Formula  Space group  Case  Theory  Result
GaIn₃Se₂Te₂  #5  (100) face, 4.1 Å film  HSE06  VBM depth below vacuum 5.7 eV
manganese monosulfide  #119  neutral N at an interstitial site (Nᵢ), 32-atom cell  PBE  cell spin magnetic moment 1 Bohr magnetons; largest local magnetic moment (spin contribution) 3.847 Bohr magnetons
orthorhombic nickel monogermanide  #62  As atom occupying a Ge lattice site (As_Ge), 1 in 16  PBE  energy of substitution 0.1 eV
Ta3C2Si  P63/mmc  B substituting for C, 6.25% B  PBEsol  near-Fermi-level density of states (DOS, window half-width ≈ 0.4 eV) 0.423 states/eV per atom
Ti2CN  P4/mmm  -  PBEsol  mean atomic volume 10 A^3/atom
tungsten disulphide  -  2D sheet  HSE06@PBE  calculated energy band gap 2.6 eV
Hf₃S₁₆SnZr₄  #12  -  PBE+D3(BJ)  formation energy per atom -1.5 eV/atom
MgCd4Te5  Imm2  (100) surface, 4.7 Å film  PBE  VBM depth below vacuum 5.5 eV
AgFe₃  #221  -  PBE  formation energy per atom 0.3 eV/atom
cesium lead tribromide  #140  (100) face, 8.3 Å film  PBE  E_vac − E_CBM 3.5 eV
hafnon (hafnium orthosilicate)  -  (110) face, 4.7 Å film  r2SCAN  calculated direct band gap 4.560 eV
BaH₃NO₆Sr  #174  -  MACE-MPA-0 (machine-learned potential)  mean atomic volume 13 A^3/atom
Hf₃Mo₈Zr  #160  neutral Mo-site vacancy (V_Mo) (site 2 of 4), 36-atom cell, from the pure elements  PBEsol  formation enthalpy 3.3 eV
SeTe₃Zn₄  #215  -  PBE+D3(BJ)  mean atomic volume 27 A^3/atom
Ge₃Si₁₁  #44  B atom occupying a Si lattice site (B_Si) (site 4 of 11), 9.09% B  PBEsol  calculated electronic gap between occupied and empty levels 0.000 eV
PbSbS2Br  C2/m  (100) surface, 20.5 Å film  WC  VBM depth below vacuum 4.8 eV
CHf₂N₂Ti  #156  Se atom occupying a C lattice site (Se_C), 1 in 4  PET-OMat-S (machine-learned potential)  energy of substitution 2.3 eV
brucite H₂MgO₂  -  -  TPSS  calculated energy band gap 4.7 eV
hafnium dioxide  -  film, in (010) orientation,, about 8 Å thick, with W for the outermost Hf  PBEsol  E_vac − E_CBM 4.0 eV
CdI2-type hafnium disulphide  -  2D sheet, 1 layer  MS2  VBM depth below vacuum 6.6 eV
CuInNa₂P₂  -  film, in (001) orientation,, about 7 Å thick, with Hg for the outermost Na  r²SCAN+D3(BJ)  near-Fermi-level density of states (DOS, window half-width ≈ 0.2 eV) 0.511 states/eV per atom
BaScO2I  Cmcm  neutral O vacancy, 30-atom cell, from the pure elements  SevenNet-l3i5 (machine-learned potential)  formation enthalpy 4.8 eV
C₂WZr  #187  (112̄0) face, 6.1 Å film  PET-OMAD-S (machine-learned potential)  specific surface energy 2.7 J/m2
Co₂IrNi  #156  -  PET-OMat-S (machine-learned potential)  elastic stiffness coefficient c44 83.73 GPa